Within r2SCAN+rVV10, the TaN/Al0.75Y0.25N/TaN stack in short circuit ((0001)-oriented wurtzite film, Ta-terminated (111) electrodes) (8 cation planes thick, ordered alloy with zigzag chains of the rarer cation, rock-salt TaN strained to fit the film, abrupt single-domain model, at the interface that the polarization points toward) (remark: not checked against measurements; the electrode is strained by up to 7.8%; an electrode reconstructed) is found to have an areal number density of film Y to electrode N contacts of 2.7 per nm², a minimum distance between Y in the film and N in the electrode of 2.14 Å, an average Y(film)–N(electrode) bond length of 2.14 Å, an areal number density of film N to electrode Ta contacts of 2.7 per nm², a minimum distance between N in the film and Ta in the electrode of 2.51 Å and an average N(film)–Ta(electrode) bond length of 2.51 Å.